DFT results

TiAlN2 (space group I41/amd), Ni migration by the vacancy mechanism, an ordered alloy, on N's site, paired with a vacancy of N by optB86b-vdW on r²SCAN geometries (remark: the same calculation in r2SCAN missed its lab check; diffusion in real samples may be far faster) → activation energy of diffusion with equilibrium vacancies, referenced to N2 6.56 eV